Computed values

Within r²SCAN, Ca2Sc3InO8 [Cm] is found to have an energy of mixing from CaSc2O4 and CaIn2O4 in the Cmcm structure of 8.545 meV/atom.